When an interstitial Pd atom in B1 PbSe (Δμ_i = 0 for all elements, relative to the elemental phases) is calculated with rev-vdW-DF2 with HSE06 band edges (remark: a lower state may be missing; not checked against measurements), the E_form (E_F at midgap) is 0.80 eV and the equilibrium charge state for a mid-gap Fermi level is 0.00 e.

When a Ta substitutional on Ga in GaN (charge +1, spin 1/2, about Cs symmetry, nucleus: Ga with 4 N at 1.94 to 1.98 Å, 3.28 Å from the atom with the most spin, mean of 2 alike) is calculated with r2SCAN on HSE06 geometries (remark: rough, as it's sensitive to the k-mesh; the isotropic part lacks core polarization; in a test radical the isotropic part was over 25% off the all-electron value), the ⁶⁹Ga isotropic hyperfine coupling is 51.7 MHz and the dipolar hyperfine coupling T(⁶⁹Ga) (A∥ = A_iso + 2T) is 2.42 MHz.

We ran rev-vdW-DF2//r2SCAN+rVV10 on the ligand transfer F* + BCl3 → Cl* + BFCl2, which hands Cl to the added Zr atom (originally bonded to 6 F) on β-ZrF4(100) with one extra ZrF4 unit (surface unit cell of 1.54 nm²) (remark: r2SCAN+rVV10 missed its lab check on barriers) and found that its activation energy E_a, referenced to the adsorbed state is 0.06 eV, its transition-state energy relative to the separated reactants is -0.18 eV and its reverse barrier (from the adsorbed state) is 0.27 eV.

When Al at a substitutional site in C (space group Fd-3m) (charge state -1) is calculated with PBEsol (partly with r2SCAN force constants) + T-matrix (remark: not checked against measurements), the lowest resonance frequency of phonon scattering from scattering phase shifts, sharp and broad resonances alike is 12 THz.

When the pre-reaction complex of the gas-phase protolysis MoCl4 + CH3SH → Mo(CH3S)Cl3 + HCl (S = 1) is calculated with ωB97X-D3(BJ), the length of the Mo–Cl bond that is cleaved in the reaction is 2.25 Å, the Mayer bond order of the Mo–Cl bond broken in the reaction is 1.05, the length of the H–S bond that is cleaved in the reaction is 1.34 Å, the Mayer bond order of the H–S bond broken in the reaction is 0.94, the Mo–S separation for the bond created by the reaction is 2.57 Å and the MBO of the Mo–S bond that forms in the reaction is 0.54.

When a (001)-stacked superlattice of perovskite-structured SrTiO3 and SrZrO3 (period of 2 and 2 cation planes, no applied stress, Pmc21, pseudocubic lattice vectors with a ≤ b) is calculated with DFT (PBEsol) (remark: not checked against measurements; the cell is polar, so this may be a frozen ferroelectric's response; omits the quantum motion that keeps real SrTiO3 non-polar), the ionic dipole moment per unit volume from formal charges is 13.9 μC/cm².

We ran r2SCAN+rVV10 on r2SCAN geometries on decohesion at a (111) layer of silver atoms substituting for copper in Cu (space group Fm-3m) (Γ_Ag = 9.04 nm⁻² (1 per 2 primitive 2D cells), cell charge q = 0, cleaved between atomic planes spaced by 2.06 Å) (remark: not checked against measurements) and found that its ideal work of separation to form two relaxed surfaces is 3.03 J m-2.

When the surface reaction SiHCl3(ads) → SiHCl2(ads) + Cl(ads) on Ni/Si-terminated NiSi(111) initially covered with PF3 at 2.6 per nm² (1.16 nm² surface supercell) is calculated with RPBE//rev-vdW-DF2 (remark: the layer rearranges into a higher form than its reference, and a lower one may exist; the saddle is mainly another motion than the bond's breaking; it binds differently on the clean surface), the TS energy shift, covered minus clean surface, gas-referenced is 0.50 eV.

When Cr diffusion via vacancies in TaB2 (space group P6/mmm) (on the Ta sublattice, in a pair with one Ta vacancy) is calculated with r2SCAN meta-GGA, the q_Bader(Cr) at the transition state is 0.82 e, the magnetic moment of Cr at the transition state is 1.75 μ_B, the saddle-point relaxation volume is 0.6 Å^3, the minimum Cr-B distance at the transition state is 2.16 Å and the minimum Cr-Ta distance at the transition state is 2.49 Å.

We ran optB88-vdW on rev-vdW-DF2 geometries on an ordered monolayer of the sulfonic acid C4H10O3S (R-SO3H → RSO3* + H*, R = butyl, H* on a surface anion) on bare rutile SnO2(110) (remark: not checked against measurements; sensitive to the slab's thickness; a small difference, which magnifies errors) and found that its incremental reaction energy per added molecule (2.33 → 3.11 nm⁻², negative if exothermic) is -2.1 eV.

We ran rev-vdW-DF2 on the BHOC(CF3)(CHC(CF3)(O)) adsorbate on Ir(100) and found that its nearest surface Ir distance from adsorbate B is 2.07 Å, its nearest surface Ir distance from adsorbate C is 2.12 Å, its nearest surface Ir distance from adsorbate O is 2.02 Å, its adsorbate B–H bond length is 1.20 Å, its adsorbate B–O bond length is 1.36 Å and its maximum O–C bond distance in the adsorbate is 1.41 Å.

We ran r2SCAN meta-GGA on an In atom (with a share of the trapped electrons; neighbours O at 2.09, 2.18, 2.19 and 2.33 Å; nearest metal Ga at 2.96 Å; 1.95 Å from the defect) at an O vacancy (charge 0; the missing O was bonded to 3 In and 1 Ga; nearest metals Ga at 1.8 Å, In at 2.0 Å, In at 2.0 Å, In at 2.8 Å and In at 3.6 Å) in amorphous In-Ga oxide (In:Ga = 1:2) (remark: such values missed their lab check, which had only other elements; a learned potential made the glass) and found that its C_Q(¹¹⁵In) is 196 MHz and its asymmetry η_Q of the quadrupole coupling tensor is 0.82.

When CH2N adsorbed on RuAl(110) exposing both Al and Ru atoms is calculated with rev-vdW-DF2, the nearest surface Ru distance from adsorbate C is 2.20 Å, the nearest surface Al distance from adsorbate N is 1.88 Å, the nearest surface Ru distance from adsorbate N is 2.04 Å, the maximum C–H bond distance in the adsorbate is 1.10 Å and the adsorbate C–N bond length is 1.37 Å.

When Al on Hf's site next to interstitial Cu in monoclinic HfO2 (space group P21/c) (charge +1, spin 1/2, about C1 symmetry) is calculated with DD-PBE0 on HSE06 geometries, the total spin-up minus spin-down population of the Al atoms is 0.00 electrons, the total spin-up minus spin-down population of the Cu atoms is 0.65 electrons, the total spin-up minus spin-down population of the Hf atoms is -0.01 electrons and the total spin-up minus spin-down population of the O atoms is 0.35 electrons.

We ran ωB97M-V/SMD//B3LYP-D4 on the aqueous reaction Si(NH2)F2-N(SiH3)2 + F⁻ + NH4⁺ (Si–N cleavage, silicon nitride cluster model) (3 more waters included explicitly, 1 mol dm⁻³ etchant with its components already associated, proceeds associatively) (remark: this method missed its lab check; the vibrations don't confirm a saddle) and found that its electronic energy of the Si–F bond-forming first transition state with respect to the separated reactants is -30.3 kJ mol⁻¹.

We ran r2SCAN meta-GGA on interstitial La at the 90° Shockley partial in Si (space group Fd-3m) (Burgers vector 1/6⟨112⟩, line along ⟨110⟩, glide plane (111), core structure: glide set, with the single-period reconstruction, one defect per 15.4 Å of line) (remark: this method missed its lab check; the clean core has a lower form, which was corrected for) and found that its defect–dislocation interaction energy, attraction counted as positive, Fermi energy 0.08 eV above the valence band edge is 2.96 eV and its defect–dislocation interaction energy, attraction counted as positive, Fermi energy 0.59 eV above the valence band edge is 2.64 eV.

We ran r2SCAN molecular dynamics on one impact of a neutral 25 eV Ar atom on β-Si3N4(0001) with 6.0 NH2 and 6.0 NH per nm², after 4.0 exchanges per nm² of NH2 for Cl (incident along the normal, on a line that passes 1.45 Å from Cl 0.3 Å above the top and 1.65 Å from H 0.8 Å below the top, slab at 0 K, depths below the host's highest atom, negative above it) (remark: one trajectory, not a mean) and found that its distance of the incident particle from the nearest target atom 1.2 fs into the simulation is 3.67 Å, its distance of the incident particle from the nearest target atom 7.1 fs into the simulation is 3.09 Å, its distance of the incident particle from the nearest target atom 13 fs into the simulation is 2.54 Å, its distance of the incident particle from the nearest target atom 19 fs into the simulation is 2.11 Å, its distance of the incident particle from the nearest target atom 26.7 fs into the simulation is 1.99 Å and its distance of the incident particle from the nearest target atom 33.9 fs into the simulation is 1.90 Å.

We ran HSE06 on r2SCAN geometries on an O atom (bonded to 3 In and 2 Zn; to 2 In and 2 Zn without the defect; 3.51 Å from the defect) at an O vacancy (charge +2; the missing O was bonded to 3 In and 1 Zn; nearest metals In at 2.3 Å, Zn at 2.4 Å, In at 2.7 Å, In at 2.8 Å and In at 3.0 Å) in amorphous indium-zinc oxide (2:1 In:Zn) (remark: such values missed their lab check; a learned potential made the glass; includes a lasting rearrangement of the glass; the sign means little, as η is near 1) and found that its ¹⁷O quadrupolar coupling constant C_Q is 2.90 MHz.

When 4H-SiC (P63mc) with Zn on 2.78% of the C sites (1.3×10²¹ cm⁻³) (periodic array of neutral dopants, site beside 4 Si (hexagonal), at the undoped r2SCAN lattice, site symmetry 3m, no spin-orbit coupling) is calculated with TASK on r2SCAN geometries (remark: not checked against measurements; another form is close in energy, and other methods may prefer it; one dopant per cell can't show mixed charge states), the ratio of free-carrier concentration in the host bands to dopant concentration is 0.00.

When decohesion at a (100) layer of ruthenium atoms substituting for molybdenum in Mo (space group Im-3m) (Ru at the cleaved surface after relaxation, Ru areal density 2.52 nm⁻², i.e. 1 per 4 in-plane primitive cells, uncharged cell, interlayer spacing 1.58 Å at the cut) is calculated with r2SCAN meta-GGA (remark: r2SCAN probably overstates the clean faces' magnetism), the work function φ (of the face with Ru) is 3.83 eV.

We ran r2SCAN ΔSCF on Mg on Ti's site next to interstitial H in rutile TiO2 (space group P42/mnm) (charge -1, atom: O with 1 H at 0.98 Å, 1 Mg at 2.07 Å and 2 Ti at 2.09 Å, 1.0 Å from the defect) (remark: such values missed their lab check) and found that its O 1s BE shift vs. pristine crystal is 1.53 eV, its initial-state term of ΔE_B(O 1s) (defective minus perfect crystal) is 0.39 eV and its ΔE_B(O 1s) due to final-state effects (vs. the pristine host) is 1.14 eV.

We ran r2SCAN-D4//ωB97X-D3(BJ) on the protolytic cleavage of a ligand from HfI4 by CH3CH(CH3)OH yielding Hf(CH3CH(CH3)O)I3 and HI in the gas phase (remark: the same calculation in ωB97M-V missed its lab check on activation energies) and found that its ΔH‡(298 K) relative to separated reactants on the singlet surface is -11.6 kJ mol⁻¹.

When an O atom (of a hydroxyl; neighbours In at 2.23 Å (which has 5 O), In at 2.24 Å (6 O), In at 2.27 Å (6 O); H at 0.987 Å; 0.99 Å from the defect) at two interstitial H from a split H2 (charge 0; as one H on metal and a hydroxyl; the metals nearest to either H are In at 1.8 Å, In at 2.6 Å, In at 2.6 Å, In at 2.6 Å and In at 2.7 Å) in non-crystalline In–Ga–Zn oxide with [In]:[Ga]:[Zn] = 4:1:1 is calculated with LAK ΔSCF on r2SCAN geometries (remark: a learned potential made the glass), the O 1s core-level binding energy shift relative to the O average in the defect-free film is 1.97 eV.

When a Mg substitutional on Zr neighboring a Ti substitutional on Zr in monoclinic ZrO2 (charge -1, spin 1/2, about C1 symmetry, nucleus: O with 3 Zr at 2.06 to 2.22 Å, 2.62 Å from the atom with the most spin) is calculated with r2SCAN on HSE06 geometries (remark: this charge is never the stable one; the sign means little, as η is near 1), the C_Q(¹⁷O) is -1.66 MHz.